Within RPA@r2SCAN, ZnInPTe (R3m) (remark: doubtful: it includes the strain energy of another functional's geometry) is found to have a formation energy of -0.45 eV per atom. Within DD-RSH-CAM, orthorhombic C6H13ClN2 (Cmc2_1) (at 1 GPa) is found to have a calculated band gap of 8.39 eV.